DFT results

* gas-phase dissociative ionization e⁻ + TaCl4(OtBu) → TaCl3(OtBu) + Cl⁺ + 2 e⁻: B2GP-PLYP-D3(BJ)//ωB97X-D3(BJ) (remark: not checked against measurements) thermodynamic energy threshold E_thr at 0 K 16.93 eV
* electron-attachment-induced CO loss from gas-phase MoCl(CO)5 giving MoCl(CO)4⁻: ωB97M-V//ωB97X-D3(BJ) (remark: not checked against measurements) thermodynamic energy threshold E_thr at 0 K -2.18 eV
* the gas-phase ion-pair formation e⁻ + SrI → Sr⁺ + I⁻ + e⁻: r2SCAN-D4//ωB97X-D3(BJ) (remark: not checked against measurements; the neutral has a lower form) thermodynamic energy threshold E_thr at 0 K 5.66 eV
* gas-phase dissociative ionization e⁻ + HfH(vinyl)3 → HfH(vinyl)2⁺ + C2H3 + 2 e⁻: ωB97M-V//ωB97X-D3(BJ) (remark: not checked against measurements) thermodynamic energy threshold E_thr at 0 K 9.91 eV
* gas-phase dissociative electron attachment e⁻ + [AlMe2(OiPr)]2 → AlMe2(OiPr)⁻ + AlMe2(OiPr): ωB97M-V//ωB97X-D3(BJ) (remark: not checked against measurements) thermodynamic energy threshold E_thr at 0 K 2.79 eV
* dissociative electron attachment to gas-phase TaO(OH)3 yielding O⁻ and Ta(OH)3: PBE0-D3(BJ)//ωB97X-D3(BJ) (remark: not checked against measurements) thermodynamic energy threshold E_thr at 0 K 6.66 eV
* gas-phase electron-impact dissociative ionization GeF4(NH3) + e⁻ → NH3⁺ + GeF4 + 2e⁻: B2GP-PLYP-D3(BJ)//ωB97X-D3(BJ) (remark: not checked against measurements) thermodynamic energy threshold E_thr at 0 K 10.75 eV
* gas-phase dissociative ionization e⁻ + (CH2SiH2)3 → C3H11Si3⁺ (SMILES [CH]1[SiH2]C[SiH2]C[SiH2]1) (rearranged) + H + 2 e⁻, parent molecule: 1,3,5-trisilacyclohexane: CCSD(T)//ωB97X-D3(BJ) (remark: not checked against measurements) thermodynamic energy threshold E_thr at 0 K 10.12 eV